Calculated properties

With DFT-PBEsol, we obtain for BaNCSCl(010) (P21/m, monoclinic) (4.6-Å-thick slab) a mean nearest-neighbour distance of 1.939 angstrom, an extent of the slab's atomic coordinates along the surface normal of 3.975 angstrom and a minimum interatomic distance of 1.183 angstrom.

With DFT-PBEsol, we obtain for a (10-10)-oriented film of CaMg2 (t ≈ 11 Å, outermost Ca atoms replaced with Sr) a mean nearest-neighbour distance of 3.211 angstrom, a z_max − z_min of the atomic positions of 9.364 angstrom and a substituent–host NN distance in the slab of 3.541 angstrom.

With DFT-PBE, we obtain for the (11-20) surface of Ti3NbAl2C2 (P3m1) (7.7 Å film) a mean nearest-neighbour distance of 2.238 angstrom, an extent of the slab's atomic coordinates along the surface normal of 6.106 angstrom and a minimum interatomic distance of 2.007 angstrom.

Calculations on the (11-20) surface of TaWN2 (P-6m2) (8.7 Å film) with DFT-PBEsol yield a mean nearest-neighbour distance of 2.110 angstrom, an extent of the slab's atomic coordinates along the surface normal of 7.125 angstrom and a minimum interatomic distance of 2.022 angstrom.

With DFT-PBEsol, we obtain for OsSbSe(001) (P21/c, monoclinic) (11.8-Å-thick slab) a mean nearest-neighbour distance of 2.468 angstrom, an extent of the slab's atomic coordinates along the surface normal of 10.02 angstrom and a minimum interatomic distance of 2.368 angstrom.

With DFT-PBE, we obtain for WNb(010) (Cmmm, orthorhombic) (9.1-Å-thick slab) a mean nearest-neighbour distance of 2.742 angstrom, an extent of the slab's atomic coordinates along the surface normal of 6.907 angstrom and a minimum interatomic distance of 2.679 angstrom.

Calculations on the (010) surface of TaNbSb2 (Imm2) (5.6 Å film) with DFT-PBEsol yield a mean nearest-neighbour distance of 2.790 angstrom, an extent of the slab's atomic coordinates along the surface normal of 4.811 angstrom and a minimum interatomic distance of 2.675 angstrom.

Calculations on rock-salt CsCl(001) (Fm-3m, cubic) (10.6-Å-thick slab) with DFT-PBE yield a mean nearest-neighbour distance of 3.508 angstrom, an extent of the slab's atomic coordinates along the surface normal of 7.019 angstrom and a minimum interatomic distance of 3.506 angstrom.